DFT results

crystal; system; theory; remark; result
the gas-phase oxidative addition NbCp(CO)3 + NH3 → NbH(NH2)Cp(CO)3; -; ωB97X-D3(BJ); -; "nitrogen–hydrogen distance across the broken bond in the product 2.62 Å; Mayer bond order of the broken N-H bond in the product 0.00; r_Nb–N (new bond, product geometry) 2.13 Å; Nb–N Mayer bond order in the product (new bond) 0.96; r_Nb–H (new bond, product geometry) 1.80 Å; Nb–H Mayer bond order in the product (new bond) 0.77"
transition state of the gas-phase oxidative addition MoCp2 + NH3 → MoH(NH2)Cp2; triplet pathway; ωB97X-D3(BJ); -; "length of the breaking N–H bond 1.42 Å; Mayer bond order for the N-H bond being cleaved 0.40; forming Mo–N bond length 2.11 Å; Mo–N Mayer bond order (forming bond) 0.51; forming Mo–H bond length 1.73 Å; Mo–H Mayer bond order (forming bond) 0.55"
transition state of the gas-phase oxidative addition RhCp + NH3 → RhH(NH2)Cp; on the S = 0 spin surface; ωB97X-D3(BJ); -; "length of the breaking N–H bond 1.38 Å; Mayer bond order for the N-H bond being cleaved 0.46; forming Rh–N bond length 2.03 Å; Rh–N Mayer bond order (forming bond) 0.54; forming Rh–H bond length 1.61 Å; Rh–H Mayer bond order (forming bond) 0.54"
NH3 oxidative addition at Ir(Me-amd)(CO) forming IrH(Me-amd)(NH2)(CO) in the gas phase; Me-amd: N,N'-dimethylacetamidinate; ωB97X-D3(BJ); -; "nitrogen–hydrogen distance across the broken bond in the product 3.08 Å; Mayer bond order of the broken N-H bond in the product 0.04; r_Ir–N (new bond, product geometry) 1.95 Å; Ir–N Mayer bond order in the product (new bond) 1.06; r_Ir–H (new bond, product geometry) 1.55 Å; Ir–H Mayer bond order in the product (new bond) 0.94"
transition state of the gas-phase oxidative addition Rh(C2H4)2(acac) + NH3 → RhH(C2H4)2(acac)(NH2); "singlet path; acac: acetylacetonate"; ωB97X-D3(BJ); -; "length of the breaking N–H bond 1.58 Å; Mayer bond order for the N-H bond being cleaved 0.17; forming Rh–N bond length 2.04 Å; Rh–N Mayer bond order (forming bond) 0.82; forming Rh–H bond length 1.54 Å; Rh–H Mayer bond order (forming bond) 0.60"
TS(MoI4 + NH3 → MoH(NH2)I4, gas-phase oxidative addition); on the S = 0 spin surface; ωB97X-D3(BJ); -; "length of the breaking N–H bond 1.44 Å; Mayer bond order for the N-H bond being cleaved 0.29; forming Mo–N bond length 2.00 Å; Mo–N Mayer bond order (forming bond) 0.97; forming Mo–H bond length 1.66 Å; Mo–H Mayer bond order (forming bond) 0.57"
vapor-phase conversion of SiH2Cl2 and NH2 into SiHCl2 and NH3 by an abstraction mechanism; -; ωB97X-D3(BJ); -; "new N–H bond length in the second product 1.01 Å; Mayer bond order of the second product's new nitrogen–hydrogen bond 1.00; q_Hirshfeld(N) in product 2 -0.33 e"
the transition state of the gas-phase oxidative addition Ru(CO)4 + NH3 → RuH(NH2)(CO)4; singlet path; ωB97X-D3(BJ); -; "length of the breaking N–H bond 1.53 Å; Mayer bond order for the N-H bond being cleaved 0.32; forming Ru–N bond length 2.17 Å; Ru–N Mayer bond order (forming bond) 0.53; forming Ru–H bond length 1.65 Å; Ru–H Mayer bond order (forming bond) 0.60"
the gas-phase oxidative addition RuCl4 + NH3 → RuH(NH2)Cl4; -; ωB97X-D3(BJ); "spin-contaminated; a species has a lower, rearranged form; a species is a high-lying triplet, not what would really form"; "nitrogen–hydrogen distance across the broken bond in the product 3.43 Å; Mayer bond order of the broken N-H bond in the product 0.04; r_Ru–N (new bond, product geometry) 2.03 Å; Ru–N Mayer bond order in the product (new bond) 0.79; r_Ru–H (new bond, product geometry) 1.56 Å; Ru–H Mayer bond order in the product (new bond) 0.84"
gas-phase formation of RhH(acac)(NH2)(CO) from Rh(acac)(CO) and NH3 via oxidative addition; acac: acetylacetonate; ωB97X-D3(BJ); a species has a lower, rearranged form; "nitrogen–hydrogen distance across the broken bond in the product 2.70 Å; Mayer bond order of the broken N-H bond in the product 0.04; r_Rh–N (new bond, product geometry) 1.94 Å; Rh–N Mayer bond order in the product (new bond) 1.07; r_Rh–H (new bond, product geometry) 1.50 Å; Rh–H Mayer bond order in the product (new bond) 0.96"
initial complex formed between Pt(CH3)2 and NH3 in the gas phase before the oxidative-addition step that yields PtH(CH3)2(NH2); S = 0; ωB97X-D3(BJ); -; "nitrogen–hydrogen distance for the bond that the reaction cleaves 1.02 Å; N-H MBO (bond broken on reaction) 0.97; Pt–N distance (bond formed in the reaction) 2.21 Å; Mayer bond order of the Pt–N bond formed in the reaction 0.34; Pt–H distance (bond formed in the reaction) 2.71 Å; Mayer bond order of the Pt–H bond formed in the reaction 0.00"
gaseous NH2Br⁺; doublet, cation of: bromoamine; ωB97X-D3(BJ); -; "nitrogen–hydrogen distance (centre to ligand) 1.018 Å; N–Br interatomic distance 1.734 Å; bond angle ∠(Br–N–H) 120 deg; H–N–H angle 121 deg"
transition state of the gas-phase oxidative addition Ru(C2H5)Cp(CO) + NH3 → RuH(C2H5)(NH2)Cp(CO); on the S = 0 spin surface; ωB97X-D3(BJ); -; "length of the breaking N–H bond 1.60 Å; Mayer bond order for the N-H bond being cleaved 0.30; forming Ru–N bond length 2.13 Å; Ru–N Mayer bond order (forming bond) 0.63; forming Ru–H bond length 1.58 Å; Ru–H Mayer bond order (forming bond) 0.59"
the gas-phase oxidative addition Pt(CH3)2 + NH3 → PtH(CH3)2(NH2); -; ωB97X-D3(BJ); a species has a lower, rearranged form; "nitrogen–hydrogen distance across the broken bond in the product 3.35 Å; Mayer bond order of the broken N-H bond in the product 0.06; r_Pt–N (new bond, product geometry) 1.96 Å; Pt–N Mayer bond order in the product (new bond) 0.87; r_Pt–H (new bond, product geometry) 1.54 Å; Pt–H Mayer bond order in the product (new bond) 0.84"
bimolecular oxidative-addition reaction between Ir(CH2CHCH2)(CO)2(g) and NH3(g) producing IrH(CH2CHCH2)(NH2)(CO)2(g); -; ωB97X-D3(BJ); a species has a lower, rearranged form; "nitrogen–hydrogen distance across the broken bond in the product 2.54 Å; Mayer bond order of the broken N-H bond in the product 0.04; r_Ir–N (new bond, product geometry) 2.09 Å; Ir–N Mayer bond order in the product (new bond) 0.75; r_Ir–H (new bond, product geometry) 1.60 Å; Ir–H Mayer bond order in the product (new bond) 0.81"
the gas-phase oxidative addition RuCl2(CO)2 + NH3 → RuH(NH2)Cl2(CO)2; -; ωB97X-D3(BJ); -; "nitrogen–hydrogen distance across the broken bond in the product 2.37 Å; Mayer bond order of the broken N-H bond in the product 0.08; r_Ru–N (new bond, product geometry) 1.85 Å; Ru–N Mayer bond order in the product (new bond) 1.22; r_Ru–H (new bond, product geometry) 1.57 Å; Ru–H Mayer bond order in the product (new bond) 0.83"